Compound & System & Theory & Remark & Minimum energy thermochemically required for the reaction at 0 K [eV] \\
\hline
the gas-phase dissociative electron attachment e⁻ + RuH(hfac)(CO)2 → RuH(hfac)(CO)⁻ + CO & hfac: hexafluoroacetylacetonato & r2SCAN-D4//ωB97X-D3(BJ) & not checked against measurements & 0.03 \\
gas-phase ion-pair formation e⁻ + SbH2(NHtBu) → SbH2⁻ + NHtBu⁺ (rearranged) + e⁻ & - & CCSD(T)//ωB97X-D3(BJ) & not checked against measurements & 6.07 \\
gas-phase ion-pair formation e⁻ + Mo(NMe2)2 → Mo(NMe2)⁻ + NMe2⁺ (rearranged) + e⁻ & - & CCSD(T)//ωB97X-D3(BJ) & not checked against measurements & 8.39 \\
gas-phase dissociative electron attachment e⁻ + Ge(OH)(iPr-amd) → Ge(OH) + iPr-amd⁻ & iPr-amd: N,N'-diisopropylacetamidinato & r2SCAN-D4//ωB97X-D3(BJ) & not checked against measurements & 1.81 \\
fragmentation of an isolated GeF$_{4}$(OH$_{2}$) molecule into GeF$_{4}$⁻ and H$_{2}$O upon electron attachment & - & CCSD(T)//ωB97X-D3(BJ) & not checked against measurements & -0.98 \\
gas-phase dissociative electron attachment e⁻ + Si(OMe)3(dmp) → Si(OMe)3⁻ + dmp & dmp: 3-dimethylaminopropyl & B2GP-PLYP-D3(BJ)//ωB97X-D3(BJ) & not checked against measurements & 2.66 \\
gas-phase dissociative electron attachment e⁻ + Sc(NH2)(OiPr)2 → Sc(NH2)(OiPr) + OiPr⁻ & - & ωB97M-V//ωB97X-D3(BJ) & not checked against measurements & 3.35 \\
gas-phase dissociative electron attachment e⁻ + Fe(iPr-amd)2 → Fe(iPr-amd)⁻ + iPr-amd & iPr-amd: N,N'-diisopropylacetamidinato & ωB97M-V//ωB97X-D3(BJ) & not checked against measurements & 3.86 \\
gas-phase dissociative ionization e⁻ + IrCp(CO) → Ir(CO)⁺ + Cp + 2 e⁻ & - & CCSD(T)//ωB97X-D3(BJ) & not checked against measurements; a large triples correction; a ground state's spin is unsure & 11.87 \\
gas-phase dissociative electron attachment e⁻ + Zr(NMe2)3(OSiH3) → Zr(NMe2)2(OSiH3)⁻ + NMe2 & - & PBE0-D3(BJ)//ωB97X-D3(BJ) & not checked against measurements & 3.38 \\
gas-phase dissociative electron attachment e⁻ + CuF(hfac) → Cu(hfac) + F⁻ & hfac: hexafluoroacetylacetonato & PBE0-D3(BJ)//ωB97X-D3(BJ) & not checked against measurements & 0.50 \\
gas-phase dissociative ionization e⁻ + IrCp(vtms)(CO) → Ir(vtms)(CO) + Cp⁺ + 2 e⁻ & vtms: vinyltrimethylsilane & r2SCAN-D4//ωB97X-D3(BJ) & not checked against measurements & 12.12 \\
gas-phase ion-pair formation e⁻ + TePhCl → TeCl⁻ + Ph⁺ + e⁻ & - & B2GP-PLYP-D3(BJ)//ωB97X-D3(BJ) & not checked against measurements & 8.67 \\
the gas-phase ion-pair formation e⁻ + Sc(SiMe3)Cl2 → Sc(SiMe3)Cl⁺ (rearranged) + Cl⁻ + e⁻ & - & CCSD(T)//ωB97X-D3(BJ) & not checked against measurements & 7.64 \\
gas-phase ion-pair formation e⁻ + HfF(NMe2)3 → HfF(NMe2)2⁻ + NMe2⁺ (rearranged) + e⁻ & - & B2GP-PLYP-D3(BJ)//ωB97X-D3(BJ) & not checked against measurements & 9.50 \\
gas-phase dissociative electron attachment e⁻ + GaBr3(SMe2) → GaBr3⁻ + Me2S & - & CCSD(T)//ωB97X-D3(BJ) & not checked against measurements & -0.87 \\
gas-phase ion-pair formation e⁻ + MgCl(NEtMe) → MgCl⁻ + NEtMe⁺ (rearranged) + e⁻ & - & B2GP-PLYP-D3(BJ)//ωB97X-D3(BJ) & not checked against measurements & 6.60 \\
gas-phase dissociative electron attachment e⁻ + C5Me5H → C5Me5⁻ + H & parent molecule: pentamethylcyclopentadiene & CCSD(T)//ωB97X-D3(BJ) & not checked against measurements & 2.06 \\
gas-phase dissociative ionization e⁻ + BMe2(SiMe3) → BMe(SiMe3) + CH3⁺ + 2 e⁻ & - & r2SCAN-D4//ωB97X-D3(BJ) & not checked against measurements & 14.06 \\
the gas-phase ion-pair formation e⁻ + MnCp(CO)(NH3) → MnCp(NH3)⁻ (as loosely held pieces) + CO⁺ + e⁻ & - & B2GP-PLYP-D3(BJ)//ωB97X-D3(BJ) & not checked against measurements; a ground state's spin is unsure; spin-contaminated & 13.90 \\
gas-phase dissociative electron attachment e⁻ + Sb(OEt)3 → Sb(OEt)2 + OEt⁻ & - & CCSD(T)//ωB97X-D3(BJ) & not checked against measurements & 1.74 \\
gas-phase ion-pair formation e⁻ + TiCl3(NMe2) → TiCl3⁻ + NMe2⁺ (rearranged) + e⁻ & - & B2GP-PLYP-D3(BJ)//ωB97X-D3(BJ) & not checked against measurements & 7.12 \\
gas-phase dissociative ionization e⁻ + PdCp(OH) → Pd(OH) + Cp⁺ + 2 e⁻ & - & CCSD(T)//ωB97X-D3(BJ) & not checked against measurements; a ground state's spin is unsure & 10.82 \\
gas-phase ion-pair formation e⁻ + Co(CO)2(NO)(thf) → Co(CO)2(thf)⁺ + NO⁻ + e⁻ & thf: tetrahydrofuran & ωB97M-V//ωB97X-D3(BJ) & not checked against measurements; spin-contaminated & 7.06 \\